{"formula": "C₁₂H₁₀Co₂O₁₁S₂", "sg": "C2/c", "xc": "r2SCAN+rVV10 shifted to the HSE06 gap", "long-wavelength refractive index": 1.81, "ε_∞": 3.26, "real refractive index (589 nm)": 1.85, "long-wavelength Δn": 0.326, "optical anisotropy Δn (589 nm)": 0.376, "Abbe number V_d": 22}
{"formula": "PdAs2", "sg": "C2/c", "xc": "r2SCAN shifted to the HSE06 gap", "long-wavelength refractive index": 4.46, "ε_∞": 19.9, "real refractive index (589 nm)": 4.43, "long-wavelength Δn": 0.825, "optical anisotropy Δn (589 nm)": 0.707, "lowest photon energy with direct absorption coefficient α_dir ≥ 1 μm⁻¹ [eV]": 0.92}
{"formula": "Ca₃GeTe₄", "sg": "Pmn2₁", "xc": "r2SCAN+rVV10 shifted to the HSE06 gap", "long-wavelength refractive index": 2.86, "ε_∞": 8.20, "real refractive index (589 nm)": 3.51, "long-wavelength Δn": 0.010, "optical anisotropy Δn (589 nm)": 0.379, "lowest photon energy with direct absorption coefficient α_dir ≥ 1 μm⁻¹ [eV]": 2.03}
{"formula": "K₂Os₃WO₁₂", "sg": "Cm", "xc": "r2SCAN shifted to the HSE06 gap", "long-wavelength refractive index": 3.66, "ε_∞": 13.4, "real refractive index (589 nm)": 2.12, "long-wavelength Δn": 1.619, "optical anisotropy Δn (589 nm)": 0.528, "lowest photon energy with direct absorption coefficient α_dir ≥ 1 μm⁻¹ [eV]": 0.83}
{"formula": "C₆H₈ClNO₂", "sg": "P-1", "xc": "r2SCAN+rVV10 shifted to the HSE06 gap", "long-wavelength refractive index": 1.77, "ε_∞": 3.14, "real refractive index (589 nm)": 1.82, "long-wavelength Δn": 0.332, "optical anisotropy Δn (589 nm)": 0.389, "Abbe number V_d": 22}
{"formula": "Ba2SrIrO6", "sg": "Fm-3m", "xc": "r2SCAN shifted to the HSE06 gap", "long-wavelength refractive index": 2.29, "ε_∞": 5.23, "real refractive index (589 nm)": 2.65, "lowest photon energy with direct absorption coefficient α_dir ≥ 1 μm⁻¹ [eV]": 2.33, "calculated onset–gap separation (E_onset − E_gap) [eV]": 0.55, "lowest photon energy with direct absorption coefficient α_dir ≥ 10 μm⁻¹ [eV]": 2.42}
{"formula": "Ag2MgF4", "sg": "Cmmm", "xc": "r2SCAN shifted to the HSE06 gap", "long-wavelength refractive index": 1.56, "ε_∞": 2.45, "real refractive index (589 nm)": 1.59, "long-wavelength Δn": 0.054, "optical anisotropy Δn (589 nm)": 0.059, "Abbe number V_d": 36}
{"formula": "Rb₅KBi₂", "sg": "P-6m2", "xc": "r2SCAN+rVV10 shifted to the HSE06 gap", "long-wavelength refractive index": 2.82, "ε_∞": 7.94, "real refractive index (589 nm)": 2.30, "long-wavelength Δn": 0.237, "optical anisotropy Δn (589 nm)": 0.290, "lowest photon energy with direct absorption coefficient α_dir ≥ 1 μm⁻¹ [eV]": 0.58}
{"formula": "Pb₂HgO₂BrCl", "sg": "Cm", "xc": "r2SCAN shifted to the HSE06 gap", "long-wavelength refractive index": 2.23, "ε_∞": 4.97, "real refractive index (589 nm)": 2.33, "long-wavelength Δn": 0.101, "optical anisotropy Δn (589 nm)": 0.115, "Abbe number V_d": 17}
{"formula": "C₆H₉IS₃", "sg": "P-1", "xc": "r2SCAN+rVV10 shifted to the HSE06 gap", "long-wavelength refractive index": 1.88, "ε_∞": 3.54, "real refractive index (589 nm)": 1.95, "long-wavelength Δn": 0.301, "optical anisotropy Δn (589 nm)": 0.342, "Abbe number V_d": 18}
{"formula": "FrRb₂PtO₂", "sg": "Pnnm", "xc": "r2SCAN+rVV10 shifted to the HSE06 gap", "long-wavelength refractive index": 1.97, "ε_∞": 3.88, "real refractive index (589 nm)": 1.93, "long-wavelength Δn": 0.083, "optical anisotropy Δn (589 nm)": 0.134, "lowest photon energy with direct absorption coefficient α_dir ≥ 1 μm⁻¹ [eV]": 1.71}
{"formula": "NaLi₂AgS₂", "sg": "Ibam", "xc": "r2SCAN shifted to the HSE06 gap", "long-wavelength refractive index": 2.10, "ε_∞": 4.42, "real refractive index (589 nm)": 2.20, "long-wavelength Δn": 0.050, "optical anisotropy Δn (589 nm)": 0.048, "Abbe number V_d": 16}